Computed values

r2SCAN+rVV10 predicts that a loss peak (mostly the N-C stretch of CH2 bonded to C and N) in the infrared difference spectrum (after less before, reacting groups only, field normal to the surface, 20 cm-1 line width) of the step O-Hf(NEtMe)(OH)2* + H2O → O-Hf(OH)3* + HNEtMe (earlier: Hf(NEtMe)4 binds at O-H and loses NEtMe as HNEtMe, then H2O replaces the grafted group's NEtMe with OH, releasing HNEtMe (twice)) on α-cristobalite SiO2(101) surface with 4.9 single silanol groups per nm² (simulation cell of 1.6 nm²) (remark: such values missed their lab check in r2SCAN+rVV10; the product may have lower forms) has a harm. freq. of 1168 cm-1.